Simulation summary

r2SCAN+D3(BJ) run on demicheleite-(Cl) (BiClS), at 6 GPa finished: longest distance from S to its first shell of neighbours = 2.652 Å, change in volume = -12.93 %